Computed values

With one-shot HSE06 on r2SCAN+rVV10 orbitals and geometries, we obtain for a freestanding (001)-oriented tetragonal HfO₂ (P42/nmc) thin film with a thickness of 6 cation layers (1 O removed from each face of the 25 Å² slab cell with 2 Cl added for each one, indexed using cell edges of 3.6, 3.6 and 5.2 Å) (remark: not checked against measurements; it may have no barrier to the lower form; only metastable) a specific surface energy (mean of both faces, relative to the crystal and free HCl and H2O at 0 K) of 1.37 J/m^2 and an energy with respect to the bulk monoclinic (P21/c) phase and isolated HCl and H₂O molecules at 0 K of 517.2 meV per cation.
With r2SCAN+rVV10, we obtain for initially bare rutile SnO2(110), after adsorbing 7.0 HBr per nm² (1.29 nm² cell) (remark: a rebuilt layer, which a real surface needn't reach; from a provisional projection; sensitive to the slab's thickness) an ICOHP_avg,before of retained Sn–O back bonds for surface Sn that ends up bonded to 1 added Br of -4.54 eV and an average Sn-O back-bond ICOHP after surface modification (unbroken bonds, surface Sn with 1 added Br) of -4.66 eV.
With r2SCAN+rVV10//rev-vdW-DF2, we obtain for the dissociation of adsorbed BH₃ into adsorbed BH₂ and H on B-precovered Ru(0001) (23.6 B atoms per nm²) (simulation cell of 1.02 nm² in the surface plane) (remark: the same calculation in rev-vdW-DF2 missed its lab check on clean surfaces' barriers; the layer has a lower arrangement that the search missed; the saddle has no imaginary mode on a rigid slab; counts from the reactant's rearranged layer; the top may be too high, as its layer is in a higher form than the reactant's; the search may have missed a lower arrangement of the layer) an apparent activation energy relative to the gas-phase reactant of -1.60 eV and a transition-state energy relative to that on the clean surface, both referenced to the gas phase of 1.46 eV.
With G0W0@ωB97X-D3(BJ)//ωB97X-D3(BJ), we obtain for gaseous InEt (name: ethylindium) (remark: not checked against measurements) an electron binding energy of occupied level 8, numbered downward from the highest with degenerate levels taken together of 23.4 eV, an electron binding energy of occupied level 9, numbered downward from the highest with degenerate levels taken together of 23.9 eV and an electron binding energy of occupied level 10, numbered downward from the highest with degenerate levels taken together of 24.0 eV.
Calculations on a Ga atom (bonded to 4 O at 1.81 to 1.86 Å) in amorphous Ga-Zn oxide (Ga:Zn = 2:1) (defect-free, quenched sample 7) with r²SCAN (remark: such values missed their lab check; a learned potential made the glass; the sign means little, as η is near 1) yield a C_Q (e²qQ/h) of ⁷¹Ga of 10.5 MHz and an electric field gradient asymmetry parameter of 1.
With HSE, we obtain for an O vacancy near the interface of amorphous La2O3 on amorphous SiO2 (4.6 Å into the amorphous SiO2 from interface 2, at a site bonded to 2 Si) (remark: one site in one model; this method missed its lab check) an isotropic HFCC (29Si) of the atom with the largest spin population, charge state -1 of -791.2 MHz.
With r2SCAN on HSE06 geometries, we obtain for an iron–lithium defect pair (Fe_Ga–Liᵢ) in beta-Ga₂O₃ (charge +1, spin 5/2, on the Ga site with 6 O at a mean 2.00 Å, about C1 symmetry, nucleus: O with 3 Ga at 1.86 to 2.11 Å and 1 Fe at 2.05 Å, 2.05 Å from the atom with the most spin) an oxygen-17 quadrupole coupling constant (QCC) of -2.60 MHz and a spin density integrated over the atom's Voronoi cell of 0.098 electrons.
With PBEsol ΔSCF on r2SCAN+rVV10 geometries, we obtain for a Si atom (in C5H16NSi2; bonded to N and 2 C, and to Co of the surface) of reacted SiMe3(NHSiMe3) (split into C5H16NSi2 (on Co) and CH3 (on Co)) on bare Co(0001) surface (at a coverage of 0.68/nm²) (remark: not checked against measurements; other products may be lower) a core-level Si 2p3/2 binding-energy shift (relative to Si bonded to N and 3 C in gaseous SiMe3(NHSiMe3), after adding the adsorbate-free surface's work function) of -0.85 eV.
With G0W0@ωB97X-D3(BJ)//ωB97X-D3(BJ), we obtain for gaseous NHtBu (name: tert-butylaminyl radical) (remark: not checked against measurements) an electron binding energy of occupied level 1, numbered downward from the highest with degenerate levels taken together of 10.2 eV, an electron binding energy of occupied level 2, numbered downward from the highest with degenerate levels taken together of 10.8 eV, an electron binding energy of occupied level 3, numbered downward from the highest with degenerate levels taken together of 12.3 eV, an electron binding energy of occupied level 4, numbered downward from the highest with degenerate levels taken together of 12.7 eV, an electron binding energy of occupied level 5, numbered downward from the highest with degenerate levels taken together of 13.2 eV and an electron binding energy of occupied level 6, numbered downward from the highest with degenerate levels taken together of 13.4 eV.
Calculations on a regular Si-Si bond with added Cl near the interface of SiO2 on Si(001) (model 2) (1.9 Å into the Si from interface 1) with r²SCAN (remark: one site in one model; the passivant doesn't stay bonded at the defect; the defect moves or rebonds away from this site; its rebonding leaves an atom further out short of a bond; the same calculation in HSE06 missed its lab check) yield a thermodynamic transition level ε(0/-1) relative to the Si valence band maximum of 0.32 eV.
With HSE06 on r2SCAN+rVV10 geometries, we obtain for Sb-doped 2H-WS₂ (P63/mmc) with 2.08% of S sites substituted (7.7×10²⁰ cm⁻³) (bulk layered host at its undoped r2SCAN+rVV10 lattice constants, regularly spaced neutral dopants, without spin-orbit effects) (remark: this method missed its lab check) a calculated Eg(charged) − Eg(neutral) for the undoped host with as many holes in jellium of -0.039 eV, an optical effective mass of the undoped host with the same number of holes in a jellium background of 0.720 m_0 and a bare plasma energy of the undoped host with the same number of holes in jellium of 1.21 eV.
With LDA on r2SCAN+rVV10 geometries, we obtain for ferroelectric t-KNbO₃(001) (P4mm) between (001)-oriented vanadium plates with no voltage across them (16 cation planes thick, ending in NbO2 below and KO above, bcc V strained to fit the film, abrupt single-domain model, polarized away from the top interface) (remark: not checked against measurements; the electrode is strained by up to 5.8%; sensitive to the k-mesh; carriers spilled into the film in r2SCAN+rVV10, so barriers and fields reflect a pinned band edge, not the interface) a normal component of the electric field within the film (negative if directed against the polarisation) of 0.5 MV/cm.